When Sc(cyclo[CCHCHCHCH])(Me-amd)Cp adsorbed on Al/Sc-terminated Al3Sc(111) (Me-amd: N,N'-dimethylacetamidinate) is calculated with rev-vdW-DF2 (remark: this method missed its lab check), the E_form using solid Sc and CH₄, NH₃ and H₂ gases as references is 10.51 eV.
We ran r2SCAN meta-GGA on wurtzite ZnO with Hf on 2.08% of the cation sites and compensating vacancies on 2.08% of the cation sites (stress-free, one quasi-random Zn46HfO48 cell) (remark: not checked against measurements) and found that its ε_⊥^S (static, E ⊥ c) is 8.94 and its clamped static relative permittivity along the c axis is 10.44.
We ran r2SCAN+rVV10 on rev-vdW-DF2 geometries on an ordered monolayer of the carboxylic acid C12H22O2 (R-COOH → RCOO* + ½ H2, R = undec-10-enyl) on adsorbate-free Cu(111) surface (remark: this kind of calculation missed its lab check) and found that its most favourable monolayer density in terms of energy per molecule (of 3.64, 4.55 and 5.21) is 5.21 molecules/nm².
When the Li_Ga defect in beta-gallium(III) oxide (Ga(tet) site, charge state -2, excluding phonon-carrier scattering, isotropic average) is calculated with HSE06 (partly with r2SCAN force constants) + T-matrix and Boltzmann transport (remark: the same calculation in r2SCAN missed its lab check on dopants that give free carriers; the defect's scattering is probably a little low; the change in the bonds probably reaches beyond the atoms calculated), the n_defect for a 10% reduction in κ_L at 300 K is 8.7e+19 cm⁻³.